Computed values

Ca2AgAl7 [P4mm], neutral Ag vacancy, 40-atom cell / MS-PBEl / electronic DOS in a window of about ±0.4 eV centered on the Fermi energy: 0.261 states/eV per atom
intermetallic CaMg5La2 (100) surface [I4/mmm, #139], 5.0 Å film / r²SCAN / average distance from each atom to its closest neighbor: 3.148 Å / vertical distance between the film's topmost and bottommost nuclei: 4.503 Å / smallest interatomic separation: 3.037 Å
K2MgSnTe4 (potassium magnesium tin telluride) [I-42m, #121] / PBEsol+D3(BJ) / calculated largest spacing between adjacent energy levels near the Fermi level: 0.917 eV / calculated E_gap (HOMO-LUMO): 0.917 eV
InAlSe2 [R3m], (11-20) surface, 7.4 Å film / HSE06 / ionisation energy: 5.74 eV
BaHfAs2 (barium hafnium arsenide) [R-3m, #166], neutral Hf antisite on the Ba site, 28-atom cell, from the pure elements / MACE-MPA-0 (machine-learned potential) / formation enthalpy: 1.85 eV
InAl2Sb3 (indium aluminum antimonide) [Cc, #9], (010) slab, 13.3 Å film / HLE17 / ionisation energy: 5.86 eV
cubic perovskite CsCdBr3 [Pm-3m] / PBEsol / conduction-band effective mass: 0.15 mₑ
In5AsSb4 [I-4, #82] / HSE06 / calculated largest spacing between adjacent energy levels near the Fermi level: 0.266 eV / calculated E_gap (HOMO-LUMO): 0.266 eV
Ca4PdO6 (calcium palladium oxide) [R-3c, #167], Mg substitutional on Ca (6-fold site), 1 in 16 / HSEsol / calculated largest spacing between adjacent energy levels near the Fermi level: 3.637 eV / calculated E_gap (HOMO-LUMO): 3.637 eV
intermetallic FeCo3Pt [P2_1/m, #11] / r²SCAN / net magnetization: 1.77 μ_B/atom
intermetallic Ru2Co3Al5 (110) surface [P4/mmm, #123], 8.2 Å film / HSE06 / electronic DOS in a window of about ±0.2 eV centered on the Fermi energy: 0.355 states/eV per atom
SrPd2Sb2, (100) film, about 14 Å thick, with Cu for the outermost Pd / r²SCAN / electronic DOS in a window of about ±0.2 eV centered on the Fermi energy: 0.402 states/eV per atom